At the DFT-r2SCAN level, B_i at the Σ9(114)[1-10] STGB in bcc Mo (one B atom per 0.21 nm² of boundary, pulled along its normal at 0 K with the lateral lattice held, 36-site bicrystal 4.5 Å across at its narrowest with boundaries 14 Å apart) (remark: not checked against measurements) shows a segregation-induced change in ideal GB tensile strength relative to the clean GB of 47.5 %.